1. SiGe (space group Pm, No. 6): PBEsol ρ_calc 3.933 g/cm³, nearest-neighbor distance averaged over all atoms 2.387 Å, unit-cell edge length a 6.784 Å, unit-cell edge length b 3.920 Å, unit cell dimension c 9.593 Å, interaxial angle β in the conventional cell 90.03 deg